Formula  Space group  Functional  Result
orthorhombic MgNi2O3  Immm  r2SCAN+U  44 component of the elastic stiffness tensor in Voigt notation 109 GPa; 55 component of the elastic stiffness tensor in Voigt notation 125 GPa; 66 component of the elastic stiffness tensor in Voigt notation 112 GPa
Zr10Ga3Sb3  P-62m  r²SCAN  11 component of the elastic stiffness tensor in Voigt notation 215 GPa; 12 component of the elastic stiffness tensor in Voigt notation 99.3 GPa; 13 component of the elastic stiffness tensor in Voigt notation 51.1 GPa; 33 component of the elastic stiffness tensor in Voigt notation 217 GPa; 44 component of the elastic stiffness tensor in Voigt notation 59.1 GPa
tetragonal CaPd2Zn9  I4_1/amd  r²SCAN  11 component of the elastic stiffness tensor in Voigt notation 118 GPa; 12 component of the elastic stiffness tensor in Voigt notation 102 GPa; 13 component of the elastic stiffness tensor in Voigt notation 60.4 GPa; 33 component of the elastic stiffness tensor in Voigt notation 175 GPa; 44 component of the elastic stiffness tensor in Voigt notation 23.1 GPa; 66 component of the elastic stiffness tensor in Voigt notation 15.4 GPa
tetragonal Co3CrTi4  P4/mmm  r²SCAN  11 component of the elastic stiffness tensor in Voigt notation 281 GPa; 12 component of the elastic stiffness tensor in Voigt notation 84.9 GPa; 13 component of the elastic stiffness tensor in Voigt notation 92.1 GPa; 33 component of the elastic stiffness tensor in Voigt notation 264 GPa; 44 component of the elastic stiffness tensor in Voigt notation 88.8 GPa; 66 component of the elastic stiffness tensor in Voigt notation 80.0 GPa
AgZnVO4  I-4  r²SCAN  11 component of the elastic stiffness tensor in Voigt notation 79.9 GPa; 12 component of the elastic stiffness tensor in Voigt notation 48.6 GPa; 13 component of the elastic stiffness tensor in Voigt notation 59.2 GPa; 33 component of the elastic stiffness tensor in Voigt notation 82.6 GPa; 44 component of the elastic stiffness tensor in Voigt notation 17.1 GPa; 66 component of the elastic stiffness tensor in Voigt notation 16.5 GPa
triclinic C12H13N3O3  P-1  r2SCAN+rVV10  44 component of the elastic stiffness tensor in Voigt notation 5.4 GPa; 55 component of the elastic stiffness tensor in Voigt notation 4.0 GPa; 66 component of the elastic stiffness tensor in Voigt notation 1.7 GPa; 14 component of the elastic stiffness tensor in Voigt notation 0.6 GPa; 15 component of the elastic stiffness tensor in Voigt notation -1.2 GPa; 16 component of the elastic stiffness tensor in Voigt notation -1.1 GPa
monoclinic O3PbSe  P2_1/m  r²SCAN  44 component of the elastic stiffness tensor in Voigt notation 12.7 GPa; 55 component of the elastic stiffness tensor in Voigt notation 23.3 GPa; 66 component of the elastic stiffness tensor in Voigt notation 12.4 GPa; 15 component of the elastic stiffness tensor in Voigt notation 4.7 GPa; 25 component of the elastic stiffness tensor in Voigt notation 6.5 GPa; 35 component of the elastic stiffness tensor in Voigt notation 8.4 GPa
C10H12CdN4O4  P-1  r2SCAN+rVV10  45 component of the elastic stiffness tensor in Voigt notation 3.5 GPa; 46 component of the elastic stiffness tensor in Voigt notation 0.1 GPa; 56 component of the elastic stiffness tensor in Voigt notation -1.1 GPa
orthorhombic Cu3Sr4Zn  Pmm2  r²SCAN  44 component of the elastic stiffness tensor in Voigt notation 18.8 GPa; 55 component of the elastic stiffness tensor in Voigt notation 20.0 GPa; 66 component of the elastic stiffness tensor in Voigt notation 14.7 GPa
orthorhombic AgLaPdY  Amm2  r²SCAN  44 component of the elastic stiffness tensor in Voigt notation 16.1 GPa; 55 component of the elastic stiffness tensor in Voigt notation 24.5 GPa; 66 component of the elastic stiffness tensor in Voigt notation 25.4 GPa
CaNiSi2O6  C2/c  r2SCAN+U  44 component of the elastic stiffness tensor in Voigt notation 74.8 GPa; 55 component of the elastic stiffness tensor in Voigt notation 55.0 GPa; 66 component of the elastic stiffness tensor in Voigt notation 74.6 GPa; 15 component of the elastic stiffness tensor in Voigt notation 20.9 GPa; 25 component of the elastic stiffness tensor in Voigt notation 12.8 GPa; 35 component of the elastic stiffness tensor in Voigt notation 23.8 GPa
cubic Be13Nd  Fm-3c  r²SCAN  11 component of the elastic stiffness tensor in Voigt notation 286 GPa; 12 component of the elastic stiffness tensor in Voigt notation 24.1 GPa; 44 component of the elastic stiffness tensor in Voigt notation 125 GPa
rhombohedral Fe3NiSi4  R3  r²SCAN  11 component of the elastic stiffness tensor in Voigt notation 412 GPa; 12 component of the elastic stiffness tensor in Voigt notation 134 GPa; 13 component of the elastic stiffness tensor in Voigt notation 129 GPa; 33 component of the elastic stiffness tensor in Voigt notation 430 GPa; 44 component of the elastic stiffness tensor in Voigt notation 129 GPa; 14 component of the elastic stiffness tensor in Voigt notation -7.8 GPa
monoclinic C18H12CoN2S2  P2_1/c  r2SCAN+rVV10  11 component of the elastic stiffness tensor in Voigt notation 33.7 GPa; 12 component of the elastic stiffness tensor in Voigt notation 10.8 GPa; 13 component of the elastic stiffness tensor in Voigt notation 9.1 GPa; 22 component of the elastic stiffness tensor in Voigt notation 22.9 GPa; 23 component of the elastic stiffness tensor in Voigt notation 16.8 GPa; 33 component of the elastic stiffness tensor in Voigt notation 21.1 GPa
orthorhombic B6Mo2V3  Cmmm  r²SCAN  44 component of the elastic stiffness tensor in Voigt notation 227 GPa; 55 component of the elastic stiffness tensor in Voigt notation 253 GPa; 66 component of the elastic stiffness tensor in Voigt notation 224 GPa
monoclinic ClLaO7Pb6  C2/m  r2SCAN+rVV10  46 component of the elastic stiffness tensor in Voigt notation -0.6 GPa